Computed values

crystal	symmetry	method	remark	result
In4GaN3As2	R3m	optB86b-vdW	doubtful: it includes the strain energy of another functional's geometry	formation energy 0.1 eV/atom
YNi4Cu	F-43m	HISS	without LO-TO splitting	highest zone-center phonon 344 cm-1